First-principles data

low quartz (SiO$_2$), Ga$_{Si}$–H$_{i}$ center, spin magnetic moments of 1 and 0 μB in charge states -1 and -2, respectively, metastable in charge state -1 by HISS (remark: one charge is never the lowest (negative U); the pair isn't bound at some charges; one vibration describes it poorly; such values missed their lab check) → Huang–Rhys factor for lattice relaxation after the charge-state change -2 → -1, evaluated in charge state -1 73, effective phonon energy ħΩ in charge state -1, along the -1/-2 configuration coordinate 34 meV, Huang–Rhys factor for lattice relaxation after the charge-state change -1 → -2, evaluated in charge state -2 42, effective phonon energy ħΩ in charge state -2, along the -1/-2 configuration coordinate 60 meV, emission FWHM at 0 K for hole capture in charge state -2 0.73 eV
amorphous InGaZnO4 of low density (5.53 g/cm³), O atom (bonded to 1 In, 1 Ga and 2 Zn; 2.68 Å from the defect) at interstitial H (charge -1; as H on metal; nearest metals Zn at 1.6 Å, In at 2.0 Å, Zn at 3.2 Å, Zn at 3.3 Å and In at 3.7 Å) by LAK on r2SCAN geometries (remark: such values missed their lab check; a learned potential made the glass; usually not the lowest form at this charge; the sign means little, as η is near 1) → ¹⁷O C_Q 2.74 MHz
clean (0001) surface of ruthenium, Pt atom (in C2H6Pt; bonded to 2 C, and to 3 Ru of the surface) of reacted Pt(MeCp)Me3 (split into C2H6Pt (on Ru), C6H7 (on Ru) and CH3 (on Ru)), adsorption density 0.99 nm⁻² by r2SCAN+rVV10 (remark: other products may be lower) → internuclear distance of the platinum-carbon bond 2.05 Å, length of the shortest bond from platinum to surface ruthenium 2.52 Å, d$_{max}$(Pt–Ru) to the surface 2.97 Å, Δz above the uppermost heavy atom of the adsorbate-free surface 2.1 Å